First-principles data

Within DFT-r2SCAN, an O atom (bonded to 3 In; 2.35 Å from the defect) at interstitial H (charge +1; as a hydroxyl; nearest metals In at 2.7 Å, In at 2.7 Å, In at 2.7 Å, In at 3.2 Å and In at 3.8 Å) in amorphous In$_{2}$O$_{3}$ (remark: not checked against measurements; a learned potential made the glass; the structure isn't a minimum in HSE06; without the cell's charged background, about 0.2 eV higher per unit of positive charge; with the core hole its sign may differ) is found to have an initial-state contribution to the O 1s binding energy shift from the average over O atoms in the defect-free film of -0.12 eV and an initial-state O 1s core-level shift (CLS) from the same atom's binding energy in the pristine structure of 0.26 eV.
α-Ga$_{2}$O$_{3}$ (R-3c) doped with Mo on 6.25% of the Ga sites (2.6×10²¹ cm⁻³) (periodic dopants in the neutral charge state, lattice vectors of the r2SCAN-relaxed undoped host, spin-orbit effects omitted) was studied in DFT-r2SCAN (remark: not checked against measurements), where its band centre of the majority-spin Mo d states in the conduction band above the VBM equals 6.91 eV, its lower band edge of the majority-channel Mo d resonance in the conduction band with respect to the VBM equals 6.58 eV, its upper edge of the majority-spin Mo d band in the conduction band, above the VBM equals 7.28 eV, its filling of the majority-spin Mo d level in the conduction band equals 0.0 % and its localization on Mo of the majority-spin Mo d level in the CB equals 41 %.
A surface Al atom (bonded to 3 N, and to C of the adsorbate; 0.2 Å above the adsorbate-free surface's top heavy atom) beside reacted hexafluorobutadiene (split into 3 × F (on Al) and C4F3 (on Al and N)) on bare AlN(10-10) (coverage 1.08 per nm²) was studied in HSE06 ΔSCF on r2SCAN+rVV10 geometries (remark: its lab check passed, but had no case like this; its calibration, in a metal, may not carry over; other products may be lower), where its BE(Al 2p3/2) relative to E$_{vac}$ of the surface prior to adsorption (single-line experimental calibration) equals 77.82 eV.
Within DFT-r2SCAN, the (S$_\text{O}$ + Ga$_\text{Si}$) complex in low quartz (SiO$_{2}$) (lowest-energy structure taken separately for each charge) (remark: depends on the cell's size; not checked against measurements) is found to have a lowest eigenvalue of the elastic dipole tensor in charge state +1, with the Fermi level at the VBM (positive for lattice expansion) of -14.9 eV, a middle eigenvalue of the elastic dipole tensor, charge state +1, E$_{F}$ at the valence band maximum (positive for lattice expansion) of 1.4 eV and a P$_{max}$(q = +1, E$_{F}$ = E$_{VBM}$), largest eigenvalue of the elastic dipole tensor (positive = expansion) of 10.1 eV.